Simulation summary

## MeSO3H adsorbed on amorphous SiO2 with 4.1 F per nm², adsorbed without dissociation, 0.69/nm²
ωB97M-V//r2SCAN+rVV10 results
remark: not checked against measurements; one small patch, and a learned potential made the glass; the surface is metastable, as it has a lower form
adsorption energy (negative if bound): -0.70 eV

## hydroxylated m-HfO₂(-111) with terminal and bridging OH coverages of 2.3 and 2.3 nm⁻², C atom (bonded to 2 H, C and Si) of intact adsorbed Si(nPr)Cl3, 0.76 nm⁻² coverage
HSE06 ΔSCF on r2SCAN+rVV10 geometries results
remark: its lab check passed, but had no case like this; at best metastable, as a reacted form is lower
E_B(C 1s) (adsorbate-free surface E_vac = 0, calibrated to one experimental line): 289.40 eV

## reaction Ru(C6H6)(chd)(g) + 12 HCOOH(g) → Ru(s) + 24 CO(g) + 19 H2(g), chd: 1,3-cyclohexadiene
rev-vdW-DF2 results
remark: this method missed its lab check, putting depositions too far uphill
ΔE_rxn (electronic): 28.67 eV
reaction free energy at 200 °C with each gas at 1 bar: 3.64 eV
reaction free energy at 300 °C with each gas at 1 bar: -0.54 eV
reaction free energy at 400 °C with each gas at 1 bar: -4.74 eV

## low-density amorphous InGaZnO₄ (5.53 g/cm³) with an O vacancy, structure 8, 168 atoms per cell
HSE06 (relaxed in HSE06) + transition-state theory with r2SCAN prefactors results
remark: a learned potential made the glass; not checked against measurements
log₁₀ D_eff (cm² s⁻¹) at 100 °C, accounting for trapping in charge state 0, with the Fermi level at the conduction-band minimum: -23.4
log₁₀ D_eff (cm² s⁻¹) at 200 °C, accounting for trapping in charge state 0, with the Fermi level at the conduction-band minimum: -18.9
log₁₀ D_eff (cm² s⁻¹) at 300 °C, accounting for trapping in charge state 0, with the Fermi level at the conduction-band minimum: -15.9
log₁₀ D_eff (cm² s⁻¹) at 400 °C, accounting for trapping in charge state 0, with the Fermi level at the conduction-band minimum: -13.8

## *CH₂CH → *CH₂C + *H over Mo(111)
harmonic transition-state theory on rev-vdW-DF2 results
remark: this method missed its lab check on barriers
log10 k_f(200 °C) in s⁻¹: 11.1
log10 k_f(300 °C) in s⁻¹: 11.5
log10 k_f(400 °C) in s⁻¹: 11.8
log10 of the backward rate constant in site⁻¹ s⁻¹ at 300 °C and unit coverages: 6.1

## fluorinated beta-Ga₂O₃(010), 11.6 F/nm², ligand transfer F* + BCl3 → Cl* + BFCl2, which hands Cl to a top Ga atom (originally bonded to 3 F and 2 O; already with 2 Cl in place of as many F), A = 1.37 nm² per surface cell
rev-vdW-DF2//r2SCAN+rVV10 results
remark: not checked against measurements; the ligand ends on another atom; the surface is metastable, as it has a lower form
ΔE (separated reactants → separated products): -0.89 eV

## one extra H2O molecule (intact or dissociated into two OH groups) in amorphous In-Ga-Zn-O (In:Ga:Zn = 2:1:3), at a site beside a void where it rests at charge 0 as two hydroxyls, with O bonded to Zn at 2.03 Å, Zn at 2.23 Å, In at 2.27 Å, and O bonded to Ga at 1.89 Å, Zn at 1.99 Å, Zn at 2.20 Å, Fermi level at the conduction band minimum, against water vapour
HISS results
remark: a learned potential made the glass; not checked against measurements, and a related check on crystals missed; without dispersion; one site in one model; includes a lasting rearrangement of the glass
formation energy at charge 0: -1.70 eV

## the gas-phase dissociative ionization e⁻ + PdCl2 → PdCl⁺ + Cl + 2 e⁻
CCSD(T)//ωB97X-D3(BJ) results
remark: not checked against measurements
E_th (thermochemical, 0 K): 11.96 eV

## Co(CO)₂(ads) → Co(CO)(ads) + CO(ads) on mixed-terminated (Co/Si) CoSi₂(110)
r2SCAN+rVV10//rev-vdW-DF2 results
remark: this method puts whole depositions too far uphill
surface reaction energy ΔE, each adsorbate in its own cell: -1.51 eV

## gaseous GeMe3Et, name: ethyltrimethylgermane
ωB97M-V//ωB97X-D3(BJ) results
E(cation//cation) − E(cation//neutral): -1.05 eV

## WOCl₄ on the fully Si–H terminated Si(111) surface, adsorbed without dissociation, 0.87/nm²
r2SCAN+rVV10 results
remark: the gap nearly closes, so it's sensitive to the cell and method
E_def,surf: 0.01 eV
deformation energy of the adsorbate: 0.01 eV
E_int between the deformed adsorbate and surface: -0.46 eV
nonlocal dispersion contribution to the adsorption energy: -0.33 eV
ΔZPE_ads: 0.01 eV
highest harmonic wavenumber of the adsorbate: 1059 cm-1

## gas-phase dissociative ionization e⁻ + triaz → (CH3)2CHNN + NiPr⁺ (rearranged) + 2 e⁻, parent molecule: the neutral radical of the 1,3-diisopropyltriazenido ligand
ωB97M-V//ωB97X-D3(BJ) results
remark: not checked against measurements
E_th (thermochemical, 0 K): 8.07 eV

## oxidative addition reaction RhCl(PF₃)₂ + H₂O → RhH(OH)Cl(PF₃)₂ in the gas phase
ωB97M-V//ωB97X-D3(BJ) results
remark: this method missed its lab check on transition metals' reaction enthalpies; a species has a lower, rearranged form
H(products) − H(reactants) at 298 K: 23.1 kJ mol⁻¹
reaction Gibbs energy Δ_rG at 100 °C and 1 bar: 78.3 kJ mol⁻¹
reaction Gibbs energy Δ_rG at 200 °C and 1 bar: 93.1 kJ mol⁻¹
reaction Gibbs energy Δ_rG at 300 °C and 1 bar: 107.7 kJ mol⁻¹
reaction Gibbs energy Δ_rG at 400 °C and 1 bar: 122.0 kJ mol⁻¹

## zincblende Si₀.₅Ge₀.₅, B interstitial defect (Bᵢ), ordered phase of the alloy, lowest-energy point on the hopping path
DFT (r2SCAN) results
remark: a rival form or path lies close; not checked against measurements
P_min (q = +1, E_F at VBM), lowest principal value of the elastic dipole tensor P_ij (P > 0 for expansion): 1.4 eV
middle eigenvalue of the elastic dipole tensor, charge state +1, E_F at the valence band maximum (positive for lattice expansion): 7.8 eV
largest eigenvalue of the defect force-dipole tensor at charge +1, with the Fermi level at the valence band edge (positive when the defect expands the lattice): 15.5 eV

## sinoite (Si₂N₂O), O vacancy (VO), charge +1, spin 1/2, about Cs symmetry, nucleus: N with 3 Si at 1.70 to 1.75 Å, 1.7 Å from the atom with the most spin, mean of 2 alike
DD-PBE0 on HSE06 geometries results
remark: this charge is never the stable one
isotropic part of the nitrogen-14 hyperfine tensor: 17.0 MHz
¹⁴N anisotropic hyperfine constant b (A∥ = a + 2b): 2.63 MHz
¹⁴N nuclear quadrupole coupling constant: -2.29 MHz
Voronoi spin population of the atom: 0.051 electrons

## two-atom system of uncharged Li and Mn in free space, state: lowest found, energy reference: free atoms
scalar-relativistic CCSD(T) results
remark: not checked against measurements
interaction energy at a separation of 0.07 Å: 9428.9 eV
interaction energy at a separation of 0.1 Å: 5562.6 eV
interaction energy at a separation of 0.125 Å: 3913.9 eV
interaction energy at a separation of 0.15 Å: 2893.3 eV
interaction energy at a separation of 0.2 Å: 1715.4 eV
interaction energy at a separation of 0.25 Å: 1077.2 eV